Computed values

* monoclinic Na2HfGeO5 (P21/c): r2SCAN high-frequency dielectric constant ε_∞ (r2SCAN) 3.24
* IrAsTe (P213): r2SCAN high-frequency dielectric constant ε_∞ (r2SCAN) 16.91
* hexagonal MgZn3O4 (P63mc): r2SCAN high-frequency dielectric constant ε_∞ (r2SCAN) 3.78
* tetragonal lutetium disilicate (P43212): r2SCAN high-frequency dielectric constant ε_∞ (r2SCAN) 3.29
* hexagonal potassium tetrasilicate (P63/m): r2SCAN high-frequency dielectric constant ε_∞ (r2SCAN) 2.61
* orthorhombic Cd2As2Te (P2221): r2SCAN high-frequency dielectric constant ε_∞ (r2SCAN) 10.08
* In2AlP3 (Imm2): r2SCAN high-frequency dielectric constant ε_∞ (r2SCAN) 8.70
* monoclinic BIT: r2SCAN high-frequency dielectric constant ε_∞ (r2SCAN) 6.24